Simulation summary

When substitutional Zn on one Al site 4.0 Å below the Al-terminated Al3Ti(110) surface is calculated with r²SCAN+rVV10 on rescaled rev-vdW-DF2 geometries (remark: the same calculation in rev-vdW-DF2 missed its lab check on pure metals), the substitution energy E_sub (Zn on the Al site, elemental solid reference states) is 0.60 eV.
When the second transition state in the aqueous cleavage of the Si-O bond of Si(OH)2-O in the ring Si(OH)2O(SiH2O)2 (a cluster model of strained SiO2) by HF (3 further explicit waters, etchant at 1 mol/L, associative path; at this point: Si-O breaks and H transfer) is calculated with B3LYP-D4/C-PCM, the Si-O bond distance (bond to the leaving group) is 1.937 angstrom and the imaginary frequency magnitude is 598 cm^-1.